First-principles data

DFT (LDA) gives Sc2GaAlO6 (P-6m2) (-3% biaxial strain in the (0001) plane, other dimensions held) an effective mass of electrons of 0.63 m_e.
SCAN gives HfSiO4 (P2/c) (at 8 GPa) an effective mass of electrons of 1.50 m_e.
DFT-r2SCAN gives Li5BiO (F-43m) an effective mass of electrons of 0.09 m_e.
DFT-r2SCAN predicts that ZnV2O6 (C2) (+2.4% biaxial strain in the (001) plane, other dimensions held) (remark: doubtful: this method may have relaxed the cell to another structure than the given one) has an effective mass of electrons of 5.13 m_e.
DFT-PBEsol predicts that tetragonal ZrOS (P4/nmm, no. 129) ([110] axis strained by +3%, remaining dimensions unchanged) has an effective mass of electrons of 0.42 m_e.
optB88-vdW predicts that TiGe2O6 (C2, no. 5) (uniaxial strain ε = +3% along [001]) has an effective mass of electrons of 1.44 m_e.
PW91 gives Sn3SiO8 (Cmmm, no. 65) (uniaxial strain ε = +1% along [001]) an effective mass of electrons of 0.15 m_e.
DFT-PBEsol predicts that La4Y2O9 (C2/m, no. 12) has an effective mass of electrons of 1.22 m_e.
PBE+D3(BJ) predicts that MgSn3O4 (P4mm, no. 99) has an effective mass of electrons of 0.43 m_e.
DFT-PBE predicts that Pb2SSe (P3m1, no. 156) has an effective mass of electrons of 0.31 m_e.
DFT-PBE predicts that α-quartz SiO2 (P3221, no. 154) (at a pressure of 3 GPa) has an effective mass of electrons of 0.49 m_e. As measured, SiO2 (amorphous) has an electron mass of 0.5 m_e (film, tunnelling effective mass, thermally grown thin oxide, Fowler-Nordheim tunnelling).
vdW-DF2 predicts that a two-dimensional crystal of SnO2 (-1% in-plane uniaxial strain perpendicular to the shortest lattice vector) has an effective mass of electrons of 0.35 m_e.
DFT-PBEsol gives a two-dimensional crystal of Hf2ZrS2Se4 (+2.25% in-plane uniaxial strain perpendicular to the shortest lattice vector, other dimensions fixed) (remark: doubtful) an effective mass of electrons of 0.37 m_e.
DFT-PBE predicts that rutile GeO2 (P42/mnm) (+3% shear strain between [110] and [001]) has an effective mass of electrons of 0.21 m_e.
DFT-PBEsol predicts that Ge2N2O (Cmc21, no. 36) (ε_biax = +1% in the (001) plane) has an effective mass of electrons of 0.31 m_e.
DFT-PBEsol predicts that NaBiF6 (Fm-3m) (on the lattice of NaSbF6) has an effective mass of electrons of 1.00 m_e.